* silver copper sulfide (space group Pnma): DFT-PBEsol heat of formation -0.11 eV per atom